## PtRu₃(1 0 0) surface (space group No. 44), 6.8 Å slab
DFT-r2SCAN results
DOS near E_F (about ±0.2 eV): 1.203 states/eV per atom

## TiO₂(B) (space group No. 12), neutral vacancy on the Ti sublattice (V_Ti) (6-fold site), O-rich environment, 36 atoms per supercell
DFT-r2SCAN results
remark: doubtful: it includes the strain energy of another functional's geometry
energy of formation: 6.71 eV